First-principles data

crystal & space group & system & functional & remark & result \\
\hline
Hf$_{3}$TiS$_{8}$ & P2, monoclinic & Lu replacing Hf (Lu$_\text{Hf}$) (site 2 of 3), substitution level 1/6 & HSE & doubtful: it includes the strain energy of another functional's geometry & ΔE$_{sub}$ 0.66 eV \\
Si6C5Ge & P-4m2 & - & r²SCAN & - & unit-cell edge length a 3.165 angstrom; unit cell dimension c 13.94 angstrom \\
Y$_{6}$Ni$_{6}$AlGa$_{2}$ & Immm, orthorhombic & - & r²SCAN & - & average distance from Al to its 4 nearest neighbors 2.511 angstrom \\
Y$_{2}$PdAuAl$_{4}$ & Amm2, orthorhombic & neutral Y monovacancy (V$_\text{Y}$) (next to 10 Al, 2 Au, 3 Pd and 2 Y), simulation box of 32 atoms & r²SCAN & - & density of states within about 0.4 eV of the Fermi energy 0.368 states/eV per atom \\
(110)-oriented FeCoNi surface & P4/mmm, tetragonal & d$_{slab}$ = 6.9 Å & r²SCAN & - & magnetic moment per atom 1.84 μB per atom \\
Mo$_{2}$As$_{3}$ & P2$_{1}$/m, monoclinic & - & PET-MAD-S 1.6 (machine-learned potential) & - & ΔE$_{f}$ -0.23 eV atom⁻¹ \\
BiSeBr & P6$_{3}$mc, hexagonal & two-dimensional (2D) nanosheet, 1-layer slab & HSE06+BSE & - & E$_{b}$^exc of the direct-exciton ground state 0.681 eV; first bright exciton energy E$_{X}$ 2.071 eV \\
(110)-oriented Sc$_{5}$Rh$_{4}$Sn surface & P4/mmm, tetragonal & d$_{slab}$ = 4.4 Å & HSE & - & theoretical bandgap 0.00 eV \\
BiSbOS2 & Cm & - & WC & - & volume per atom 21.6 Å³ per atom \\
Y$_{6}$Si$_{2}$SbTe$_{3}$ & P$\bar{1}$, triclinic & In replacing Si (In$_\text{Si}$), substitution level 1/6 & GGA-PBEsol & - & ΔE$_{sub}$ 1.33 eV \\
K2MnCl4Br2 & I4/mmm & (101) surface, 11.3 Å film & r2SCAN+rVV10 & - & maximum site-projected spin moment 3.066 μ_B \\
(100)-oriented Au$_{8}$Zn$_{2}$Sn surface & C2/m, monoclinic & d$_{slab}$ = 7.1 Å & r²SCAN & doubtful & work function φ 4.91 eV \\
Sr$_{2}$Ca$_{2}$SbBiO & I4mm, tetragonal & - & SevenNet-l3i5+D3(BJ) (machine-learned potential) & - & elastic modulus C$_{44}$ 13.98 GPa; isotropic Poisson ratio (VRH) 0.308; polycrystalline longitudinal elastic wave velocity v$_{l}$ 3.815 km/s; polycrystalline transverse sound velocity 2.008 km/s; θ$_{D}$ from the mean sound velocity 221.0 K \\
(110)-oriented Sn$_{4}$GeTe$_{5}$ surface & I4, tetragonal & d$_{slab}$ = 13.9 Å & HSEsol & doubtful: the k-mesh, or the interpolation on it, may be too coarse & E$_{vac}$ − E$_{VBM}$ 4.72 eV \\
Cs4SSe & R-3m & O substituting for S, 1 in 4 & HSE & - & theoretical width of the largest electronic gap close to E$_{F}$ 2.444 eV; theoretical electronic gap between occupied and empty levels 2.444 eV \\
Li$_{2}$SeI$_{6}$ & R$\bar{3}$, rhombohedral & two-dimensional (2D) nanosheet, 1-layer slab & HSE06+D3 & - & avg. NN distance r$_{NN}$ 2.829 angstrom; geometric thickness (center to center of the outermost atoms) 3.278 angstrom; unit-cell edge length a 7.157 angstrom \\
CaRu2O6 & P-31m & neutral O vacancy, 27-atom cell & PBEsol+DMFT & - & maximum PM-phase persistent d-shell moment 2.125 μ_B; largest unscreened (instantaneous) d-shell local moment 2.513 μ_B \\
TaNb$_{2}$Mo$_{3}$ & Pmma, orthorhombic & - & GGA-PBEsol & - & density of states within about 0.4 eV of the Fermi energy 0.718 states/eV per atom \\
CuAl$_{2}$O$_{4}$ & I4$_{1}$/amd, tetragonal & Zn replacing Cu (Zn$_\text{Cu}$), substitution level 1/4 & GGA-PBEsol & - & density of states within about 0.4 eV of the Fermi energy 0.380 states/eV per atom; spin polarization P close to the Fermi level -74.15 %; total magnetization of the cell 3 μ_B; maximum site-projected spin moment 0.629 μ_B \\
TaIr5 & Cmmm & (010) surface, 11.6 Å film & GGA-PBEsol & - & surface energy γ 3.04 J m-2 \\
(101)-oriented Nb$_{2}$PdSi$_{2}$ surface & P4/mbm, tetragonal & d$_{slab}$ = 12.7 Å & PET-MAD-S 1.6 (machine-learned potential) & - & surface energy γ 2.39 J m-2 \\
(10$\bar{1}$0)-oriented ZrRhAs surface & P$\bar{6}$2m, hexagonal & d$_{slab}$ = 22.9 Å & r²SCAN & doubtful: the cell's symmetry or starting geometry may have kept it from a lower structure & work function φ 3.51 eV \\
(11$\bar{2}$0)-oriented NiAgCu$_{4}$ surface & P$\bar{3}$m1, trigonal & d$_{slab}$ = 7.8 Å & HISS & - & density of states within about 0.2 eV of the Fermi energy 0.280 states/eV per atom; spin polarization P close to the Fermi level 0.13 %; maximum site-projected spin moment 0.994 μ_B \\
Sb4O7 & P-1 & - & GAM & - & direction-averaged hole mass m$_{h}$ (harmonic mean) 1.802 m0 \\
(100)-oriented VMoTaO$_{6}$ surface & P$\bar{4}$2$_{1}$m, tetragonal & d$_{slab}$ = 9.5 Å & GGA-PBEsol & - & surface energy γ 1.42 J m-2 \\
CaTlTeI & - & S replacing I (S$_\text{I}$) in a sheet, substitution level 1/9 & LDA & doubtful & E$_{vac}$ − E$_{VBM}$ 6.26 eV \\
In$_{4}$Al$_{2}$NP$_{5}$ & Pm, monoclinic & Ge replacing P (Ge$_\text{P}$) (site 4 of 5), substitution level 1/10 & vdW-DF-cx & doubtful: the moment doesn't fit the electron count, so bands are partly filled on this k-mesh & total magnetization of the cell 0.689 μ_B; maximum site-projected spin moment 0.217 μ_B \\
B2 RuAl & - & Hf replacing Al (Hf$_\text{Al}$), substitution level 1/16 & LDA & doubtful: it includes the strain energy of another functional's geometry & ΔE$_{sub}$ -0.39 eV \\
(001)-oriented Sc$_{2}$SbSe surface & Pnma, orthorhombic & d$_{slab}$ = 6.7 Å & PET-OMat-S (machine-learned potential) & - & surface energy γ 1.03 J m-2 \\
LiTaO$_{2}$ & P6$_{3}$/mmc, hexagonal & - & HSE & - & theoretical bandgap 2.70 eV \\
(11$\bar{2}$0)-oriented NaO surface & P6$_{3}$/mmc, hexagonal & d$_{slab}$ = 7.4 Å & HISS & doubtful: it includes the strain energy of another functional's geometry & surface energy γ 0.70 J m-2 \\
K2MgCoH6 & P-3 & neutral H interstitial, 30-atom cell & r²SCAN & - & density of states within about 0.4 eV of the Fermi energy 0.202 states/eV per atom \\